compound; space group; case; method; remark; result; experiment
GeTe; Ibam; sheet, 2 layers; LDA; -; IP 4.90 eV; -
AlB2; P6/mmm; Hg substituting for Al, 1 in 8; GGA-PBE; doubtful: it includes the strain energy of another functional's geometry; ΔE_sub 3.99 eV; -
orthorhombic BaS₂; No. 65; -; HSE06@PBE; -; calculated Eg^dir 2.608 eV; -
orthorhombic Bi₂O₂S; No. 69; neutral S-site vacancy (VS), 25 atoms per supercell; HSE; -; "calculated widest band gap in the vicinity of the Fermi level 1.319 eV; calculated energy gap between occupied and unoccupied states 0.000 eV"; -
wurtzite InN; P63mc; (11-20) surface, 9.0 Å film; PBEsol+D3; -; electron affinity (EA) 4.89 eV; InN (P63mc): electron affinity 5.8 eV
tetragonal MnS; No. 119; substitutional Zn impurity at the Mn site (ZnMn), 1 out of 16; GGA-PBE; -; "cell spin magnetic moment 5 μB; maximum atom-resolved spin moment 3.868 μB"; -
MnFePd3Ni3; P-4m2; neutral Ni vacancy (next to 4 Fe, 4 Ni and 4 Pd), 32-atom cell; GGA-PBEsol; -; "average outward breathing displacement of the defect's nearest neighbours -0.021 Å; maximum displacement of a host atom from its unrelaxed position 0.078 Å"; -
O3-NaTiO₂; No. 166; substitutional Hf impurity at the Ti site (HfTi), x_Hf = 25%; revTPSS; -; density of states within about 0.4 eV of the Fermi energy 0.480 states/eV per atom; -
trigonal ordered InAs₀.₅P₀.₅; No. 156; substitutional Zn impurity at the In site (ZnIn) (next to 1 As and 3 P), 1 out of 18; mBJ; -; "calculated widest band gap in the vicinity of the Fermi level 1.062 eV; calculated energy gap between occupied and unoccupied states 0.000 eV"; -
(100)-oriented orthorhombic Pb₂SnSe₃ surface; No. 71; t_film = 8.5 Å; r²SCAN; -; electron affinity (EA) 3.45 eV; -
Al3N2P; Imm2; (100) surface, 6.7 Å film; GGA-PBE; -; electron affinity (EA) 3.38 eV; -
Hg5S3Te2; R3m; (11-20) surface, 6.6 Å film; r²SCAN; -; IP 5.65 eV; -
Tl2O; -; neutral O vacancy in a sheet, 36-atom cell; HSE; -; IP 3.93 eV; -
tetragonal BeZnSnGeP₄; No. 82; -; GGA-PBEsol; -; cell volume per atom 19.6 A^3/atom; -
CdGeSe3; R3m; sheet, 2 layers; optB86b-vdW; -; density of states within about 0.2 eV of the Fermi energy 0.588 states/eV per atom; -
(010)-oriented orthorhombic Ta₂TiC₃ surface; No. 71; t_film = 8.9 Å; BLYP; -; density of states within about 0.2 eV of the Fermi energy 0.264 states/eV per atom; -
BaSr3S4; Pm-3m; -; PBE+D3; doubtful; calculated VBM–CBM gap 2.30 eV; -
In2Al2PAs3; Cm; (010) surface, 6.1 Å film; PET-MAD-S 1.6 (machine-learned potential); -; specific surface energy 0.72 J/m²; -
(110)-oriented orthorhombic ScVGe₄ surface; No. 22; t_film = 6.5 Å; LDA; -; density of states within about 0.2 eV of the Fermi energy 0.591 states/eV per atom; -
orthorhombic ordered Hf₀.₁₂₅Zr₀.₁₂₅Ti₀.₇₅Si; No. 65; -; optB88-vdW; -; density of states within about 0.4 eV of the Fermi energy 0.571 states/eV per atom; -
trigonal ordered Mg₀.₅Zn₀.₅Se; No. 156; -; GGA-PBEsol; -; electron effective mass m* 0.13 m₀; -
rhombohedral CsLaAsCl; No. 160; substitutional Br impurity at the Cl site (BrCl), 1 out of 7; GGA-PBEsol; -; "lattice parameter a 4.449 Å; lattice parameter c 24.49 Å; mean distance between the dopant and its 3 nearest neighbours 3.236 Å; volume change per atom 0.837 %"; -
rhombohedral NaBiSn₂O₆; No. 146; substitutional Ga impurity at the Sn site (GaSn) (site 2 of 2), 1 out of 6; GGA-PBEsol; -; ΔE_sub 1.07 eV; -
Ge3Si3C2; Pmm2; B substituting for Ge (site 5 of 6), 16.7% B; GGA-PBEsol; doubtful: the average over energy may be far from the value at the Fermi level itself, and can even change the other way; density of states within about 0.4 eV of the Fermi energy 0.160 states/eV per atom; -
trigonal Ti₂NbMoN₄; No. 164; neutral Mo-site vacancy (VMo), 32 atoms per supercell; r²SCAN; -; density of states within about 0.4 eV of the Fermi energy 0.605 states/eV per atom; -
trigonal HfSeTe; No. 156; -; LDA; -; density of states within about 0.4 eV of the Fermi energy 0.243 states/eV per atom; -
SnSiO4; Cmmm; F substituting for O (3-fold site), 1 in 16; GGA-PBEsol; -; "lattice parameter a 6.460 Å; length of lattice vector b 6.479 Å; lattice parameter c 2.944 Å; d_avg (doped site to nearest atom) 1.762 Å; volume change per atom 3.095 %"; -
(110)-oriented tetragonal HfTi₂N₃ surface; No. 139; t_film = 8.7 Å; GGA-PBEsol; -; specific surface energy 1.57 J/m²; -
orthorhombic ordered Sc₀.₂₅Al₀.₅In₀.₂₅N; No. 47; -; LDA; doubtful: the cell and its end members may not have kept one structure; mixing energy relative to Sc₃InN₄ and Al₃InN₄ in the Pmmm structure 119.6 meV atom⁻¹; -
orthorhombic ordered Mg₀.₂Cd₀.₂Zn₀.₆Se; No. 44; -; GGA-PBEsol; -; calculated VBM–CBM gap 1.16 eV; -
alpha-SnO; No. 129; neutral interstitial H (Hᵢ), 32-atom cell, Sn-rich growth conditions; PET-OMat-S (machine-learned potential); doubtful: it includes the strain energy of another functional's geometry; E_form 1.18 eV; -
luzonite AlGa3As4; P-43m; B substituting for Ga, 1 in 12; GGA-PBEsol; -; "lattice parameter a 5.630 Å; mean distance between the dopant and its 4 nearest neighbours 2.144 Å; volume change per atom -3.043 %"; -